1. amorphous InGaZnO4 of low density (5.24 g/cm³), O atom (bonded to 1 In and 2 Ga; 2.76 Å from the defect) at an O vacancy holding one H (charge +1; as H on metal; the missing O was bonded to 2 Ga and 1 Zn; nearest metals Ga at 1.9 Å, Zn at 2.7 Å, Ga at 3.1 Å, Zn at 3.2 Å and Ga at 3.3 Å): HSE06 on r²SCAN geometries (remark: such values missed their lab check; a learned potential made the glass) quadrupole coupling C_Q of ¹⁷O 4.56 MHz